First-principles data

Q: What does DFT-r2SCAN give for K₂NaOCl (P4/mbm) (remark: doubtful)?
A: The bulk modulus B0 is 27 GPa.

Task: estimate the PET-OMAD-S (machine-learned potential) result for zircon-type hafnium silicate.
Answer: bulk modulus B0 222 GPa